When Mn2P4O13 [No. 14] is calculated with r²SCAN+U, the second-order elastic constant C44 is 38.8 GPa, the second-order elastic constant C55 is 42.3 GPa, the second-order elastic constant C66 is 51.4 GPa, the second-order elastic constant C15 is 18.9 GPa, the second-order elastic constant C25 is 0.8 GPa and the second-order elastic constant C35 is 21.0 GPa.
When AlAg2CuSc4 [No. 166] is calculated with r²SCAN, the second-order elastic constant C11 is 147 GPa, the second-order elastic constant C12 is 70.5 GPa, the second-order elastic constant C13 is 49.4 GPa, the second-order elastic constant C33 is 166 GPa, the second-order elastic constant C44 is 33.8 GPa and the second-order elastic constant C14 is -15.8 GPa.
When Ga2Ni4Y3 [No. 12] is calculated with r²SCAN, the second-order elastic constant C11 is 135 GPa, the second-order elastic constant C12 is 75.1 GPa, the second-order elastic constant C13 is 76.1 GPa, the second-order elastic constant C22 is 180 GPa, the second-order elastic constant C23 is 86.9 GPa and the second-order elastic constant C33 is 154 GPa.
We ran r²SCAN on In4RuMg [No. 140] and found that its second-order elastic constant C11 is 84.5 GPa, its second-order elastic constant C12 is 74.4 GPa, its second-order elastic constant C13 is 58.1 GPa, its second-order elastic constant C33 is 99.8 GPa, its second-order elastic constant C44 is 22.8 GPa and its second-order elastic constant C66 is 17.5 GPa.
When Pt2CoZr6 [No. 38] is calculated with r²SCAN, the second-order elastic constant C44 is 32.5 GPa, the second-order elastic constant C55 is 25.6 GPa and the second-order elastic constant C66 is 34.5 GPa.
We ran r²SCAN on GaSO4F [No. 15] and found that its second-order elastic constant C11 is 230 GPa, its second-order elastic constant C12 is 46.7 GPa, its second-order elastic constant C13 is 83.2 GPa, its second-order elastic constant C22 is 84.5 GPa, its second-order elastic constant C23 is 30.1 GPa and its second-order elastic constant C33 is 184 GPa.
We ran r²SCAN+U on babingtonite (Ca2Fe2Si5O15H) and found that its second-order elastic constant C44 is 63.1 GPa, its second-order elastic constant C55 is 50.3 GPa, its second-order elastic constant C66 is 39.1 GPa, its second-order elastic constant C14 is 0.5 GPa, its second-order elastic constant C15 is 23.2 GPa and its second-order elastic constant C16 is 5.5 GPa.
When In5Ti4Sc [No. 123] is calculated with r²SCAN, the second-order elastic constant C11 is 178 GPa, the second-order elastic constant C12 is 43.1 GPa, the second-order elastic constant C13 is 60.9 GPa, the second-order elastic constant C33 is 146 GPa, the second-order elastic constant C44 is 75.8 GPa and the second-order elastic constant C66 is 41.7 GPa.
We ran r²SCAN on Sn3Zr5O [No. 193] and found that its second-order elastic constant C11 is 228 GPa, its second-order elastic constant C12 is 102 GPa, its second-order elastic constant C13 is 69.0 GPa, its second-order elastic constant C33 is 231 GPa and its second-order elastic constant C44 is 63.1 GPa.
When ordered Mg0.5Zn0.5S [No. 26] is calculated with r²SCAN, the second-order elastic constant C11 is 106 GPa, the second-order elastic constant C12 is 52.3 GPa, the second-order elastic constant C13 is 43.1 GPa, the second-order elastic constant C22 is 106 GPa, the second-order elastic constant C23 is 46.8 GPa and the second-order elastic constant C33 is 116 GPa.
When Bi2In6Pd [No. 189] is calculated with r²SCAN+rVV10 (remark: elastically unstable), the second-order elastic constant C11 is 58.7 GPa, the second-order elastic constant C12 is 70.2 GPa, the second-order elastic constant C13 is 41.2 GPa, the second-order elastic constant C33 is 68.4 GPa and the second-order elastic constant C44 is 14.2 GPa.
When C8H10ClN3O [P-1] is calculated with r²SCAN+rVV10, the second-order elastic constant C44 is 5.1 GPa, the second-order elastic constant C55 is 6.0 GPa, the second-order elastic constant C66 is 9.8 GPa, the second-order elastic constant C14 is 3.4 GPa, the second-order elastic constant C15 is -1.3 GPa and the second-order elastic constant C16 is 11.0 GPa.
When Al3SmPb2O8 [No. 224] is calculated with r²SCAN, the second-order elastic constant C11 is 152 GPa, the second-order elastic constant C12 is 85.9 GPa and the second-order elastic constant C44 is 67.7 GPa.
When Mg2As [No. 139] is calculated with r²SCAN, the second-order elastic constant C11 is 101 GPa, the second-order elastic constant C12 is 29.3 GPa, the second-order elastic constant C13 is 41.8 GPa, the second-order elastic constant C33 is 126 GPa, the second-order elastic constant C44 is 35.2 GPa and the second-order elastic constant C66 is 42.3 GPa.
We ran r²SCAN on V12IrGe3 [Pmmm] and found that its second-order elastic constant C11 is 340 GPa, its second-order elastic constant C12 is 140 GPa, its second-order elastic constant C13 is 150 GPa, its second-order elastic constant C22 is 362 GPa, its second-order elastic constant C23 is 125 GPa and its second-order elastic constant C33 is 364 GPa.
We ran r²SCAN on Al7Tl3S12 [No. 4] and found that its second-order elastic constant C44 is 17.1 GPa, its second-order elastic constant C55 is 11.7 GPa, its second-order elastic constant C66 is 17.5 GPa, its second-order elastic constant C15 is 0.7 GPa, its second-order elastic constant C25 is -0.8 GPa and its second-order elastic constant C35 is 3.1 GPa.
When Ni3RuAl4 [P4/mmm] is calculated with r²SCAN, the second-order elastic constant C11 is 262 GPa, the second-order elastic constant C12 is 148 GPa, the second-order elastic constant C13 is 140 GPa, the second-order elastic constant C33 is 286 GPa, the second-order elastic constant C44 is 123 GPa and the second-order elastic constant C66 is 137 GPa.
When RhCo2 [No. 8] is calculated with r²SCAN, the second-order elastic constant C44 is 103 GPa, the second-order elastic constant C55 is 96.1 GPa, the second-order elastic constant C66 is 100 GPa, the second-order elastic constant C15 is -24.7 GPa, the second-order elastic constant C25 is 32.0 GPa and the second-order elastic constant C35 is 14.3 GPa.
We ran r²SCAN on BaPtAs2O8 [No. 12] and found that its second-order elastic constant C46 is -15.4 GPa.
We ran r²SCAN on GaFeY4 [No. 2] and found that its second-order elastic constant C24 is -2.2 GPa, its second-order elastic constant C25 is 4.1 GPa, its second-order elastic constant C26 is 0.0 GPa, its second-order elastic constant C34 is 6.0 GPa, its second-order elastic constant C35 is 3.5 GPa and its second-order elastic constant C36 is -9.3 GPa.
When CuPtPd [No. 107] is calculated with r²SCAN, the second-order elastic constant C11 is 323 GPa, the second-order elastic constant C12 is 131 GPa, the second-order elastic constant C13 is 179 GPa, the second-order elastic constant C33 is 228 GPa, the second-order elastic constant C44 is 87.2 GPa and the second-order elastic constant C66 is 31.9 GPa.
When Zn2Sr2Sb3 [No. 12] is calculated with r²SCAN+rVV10, the second-order elastic constant C11 is 80.0 GPa, the second-order elastic constant C12 is 20.9 GPa, the second-order elastic constant C13 is 24.4 GPa, the second-order elastic constant C22 is 92.3 GPa, the second-order elastic constant C23 is 34.7 GPa and the second-order elastic constant C33 is 74.6 GPa.
We ran r²SCAN+U on VCrCa2O7 [No. 8] and found that its second-order elastic constant C11 is 146 GPa, its second-order elastic constant C12 is 55.0 GPa, its second-order elastic constant C13 is 68.2 GPa, its second-order elastic constant C22 is 98.8 GPa, its second-order elastic constant C23 is 67.0 GPa and its second-order elastic constant C33 is 114 GPa.
We ran r²SCAN on Zn6Ag5 [No. 71] and found that its second-order elastic constant C11 is 152 GPa, its second-order elastic constant C12 is 73.5 GPa, its second-order elastic constant C13 is 86.1 GPa, its second-order elastic constant C22 is 122 GPa, its second-order elastic constant C23 is 88.2 GPa and its second-order elastic constant C33 is 98.9 GPa.
When Al2FeO4 [No. 141] is calculated with r²SCAN+U, the second-order elastic constant C11 is 347 GPa, the second-order elastic constant C12 is 96.3 GPa, the second-order elastic constant C13 is 166 GPa, the second-order elastic constant C33 is 303 GPa, the second-order elastic constant C44 is 122 GPa and the second-order elastic constant C66 is 40.4 GPa.
We ran r²SCAN on Pd2MgLa [No. 59] and found that its second-order elastic constant C11 is 116 GPa, its second-order elastic constant C12 is 46.6 GPa, its second-order elastic constant C13 is 53.8 GPa, its second-order elastic constant C22 is 111 GPa, its second-order elastic constant C23 is 50.2 GPa and its second-order elastic constant C33 is 102 GPa.
When Al9Ni3Si [No. 194] is calculated with r²SCAN, the second-order elastic constant C11 is 187 GPa, the second-order elastic constant C12 is 109 GPa, the second-order elastic constant C13 is 74.6 GPa, the second-order elastic constant C33 is 238 GPa and the second-order elastic constant C44 is 60.0 GPa.
When Zr5Mg2O12 [No. 2] is calculated with r²SCAN, the second-order elastic constant C24 is 8.8 GPa, the second-order elastic constant C25 is -12.6 GPa, the second-order elastic constant C26 is -0.9 GPa, the second-order elastic constant C34 is -1.6 GPa, the second-order elastic constant C35 is 5.9 GPa and the second-order elastic constant C36 is -21.6 GPa.
We ran r²SCAN on Pr3GeO9P [No. 14] and found that its second-order elastic constant C11 is 210 GPa, its second-order elastic constant C12 is 79.7 GPa, its second-order elastic constant C13 is 65.5 GPa, its second-order elastic constant C22 is 211 GPa, its second-order elastic constant C23 is 53.1 GPa and its second-order elastic constant C33 is 208 GPa.
When Mg3TiNi2 [Fd-3m] is calculated with r²SCAN, the second-order elastic constant C11 is 149 GPa, the second-order elastic constant C12 is 55.3 GPa and the second-order elastic constant C44 is 58.3 GPa.
When FeVZr [No. 74] is calculated with r²SCAN, the second-order elastic constant C11 is 216 GPa, the second-order elastic constant C12 is 57.9 GPa, the second-order elastic constant C13 is 89.0 GPa, the second-order elastic constant C22 is 244 GPa, the second-order elastic constant C23 is 83.4 GPa and the second-order elastic constant C33 is 173 GPa.
We ran r²SCAN on Er3Si3O10F [No. 14] and found that its second-order elastic constant C46 is -16.8 GPa.